Simulation summary

crystal	system	functional	remark	reduction of the lattice thermal conductivity at 300 K [%]	added thermal resistivity at 300 K [m K/kW]
beta-gallium oxide	iridium substitutional on gallium, octahedral Ga position, charge q = 0, defect density 1e20 cm⁻³, isotropic average	r²SCAN + T-matrix and Boltzmann transport	this method missed its lab check; probably a little high, from the phonon mesh	11	6.4